Calculated properties

Ir4Mg3Si (Fmmm) was studied in r2SCAN, where its average DOS within approximately ±0.4 eV of the Fermi level equals 0.336 states/eV per atom.
the (1 0 0) CrB-type LaGa surface (Cmcm, no. 63) (t$_{film}$ = 4.5 Å) was studied in PET-MAD-S 1.6 (machine-learned potential), where its surface energy σ equals 1.01 J/m².
Nb substituting for Al in A15 Mo3Al (Pm-3n) (25% Nb) was studied in HSE06, where its average DOS within approximately ±0.4 eV of the Fermi level equals 0.416 states/eV per atom.
A neutral vacant Ca site (8-fold site) in Ca$_2$PtGe$_2$ (C2/m, no. 12) (30-atom simulation cell, with respect to the elemental phases) was studied in r2SCAN, where its E$_{form}$ equals 3.13 eV.
Within r2SCAN, InGaBSb$_3$ (Imm2, no. 44) is found to have a ΔE$_f$ of 0.14 eV/atom.
Within r2SCAN, Nb$_4$MoW$_3$B$_4$ (Cm, no. 8) is found to have a ΔE$_f$ of -0.56 eV/atom.
An As substitutional on Si (13-fold site) in Zr$_5$Si$_4$ (P6$_3$/mcm, no. 193) (substitution level 1/16) was studied in vdW-DF-cx (remark: doubtful: it includes the strain energy of another functional's geometry), where its substitutional energy equals -0.71 eV.
Within SevenNet-l3i5 (machine-learned potential), Ba$_3$SrTaNbO$_9$ (P3m1, no. 156) (remark: doubtful: the cell and its end members may not have kept one structure) is found to have a mixing energy relative to Ba$_3$SrTa$_2$O$_9$ and Ba$_3$SrNb$_2$O$_9$ in the P-3m1 structure of -0.416 meV per atom.
NaBH$_3$ (P-1, no. 2) was studied in PBEsol, where its ΔE$_f$ equals -0.31 eV/atom.
Within HSE06, Cd8Hg2TeS3Se6 (Pm) (remark: doubtful: it includes the strain energy of another functional's geometry) is found to have a mixing energy relative to Cd$_4$HgS$_2$Se$_3$ and Cd$_4$HgTe$_2$Se$_3$ in the R3m structure of 3.227 meV per atom.
The (100) surface of NdCo2P2 (I4/mmm) (7.6 Å film) was studied in PBEsol, where its nearest-neighbor distance averaged over all atoms equals 2.290 Å, its geometric slab thickness excluding atomic radii equals 5.945 Å and its shortest interatomic distance equals 2.124 Å.
Within MS2, a Ga substitutional on In in InBiO$_4$ (P2/c, no. 13) (substitution level 1/4) (remark: doubtful: it includes the strain energy of another functional's geometry) is found to have a substitutional energy of -0.16 eV.